First-principles data

At the HSE06+D3(BJ) level, 1T-tantalum(IV) selenide (space group No. 164) (-1% uniaxial strain along [1-100]) shows a density of states within about 0.2 eV of the Fermi level of 0.368 states/eV per atom, a mean Fermi velocity of 7.227 10⁵ m/s, an energy relative to the unstrained cell of 1.077 meV/atom and a uniaxial stress, positive in tension of -1.677 GPa.
At the DFT (PBEsol) level, orthorhombic CdMg5SSe3Te2 (space group No. 25) shows a highest zone-centre vibration of the computed cell of 289.6 cm⁻¹.
According to DFT (PBEsol), tetragonal GaRu4Sc2Zn (space group No. 123) has a bulk modulus of 181 GPa.
According to hybrid DFT (HSE06), trigonal Cu2Ga2ScY (space group No. 164) (at 9 GPa) has a theoretical band gap of 0.00 eV.
At the PET-OMat-S (machine-learned potential) level, orthorhombic InMgY2 (space group No. 71) shows a volume of 26.6 Å³/atom.
At the DFT (r2SCAN) level, NbMoCN (space group R3m) (on the lattice of NbZrCN) shows a theoretical band gap of 0.00 eV.
At the MS-PBEl level, monoclinic Al6Hf4NbW (space group No. 12) shows a volume of 17.6 Å³/atom.
According to MS2, tetragonal Al2GaN3 (space group No. 119) (-3% biaxial strain in the (001) plane) (remark: doubtful) has a hole mass (harmonic mean over directions) of 0.569 m_e.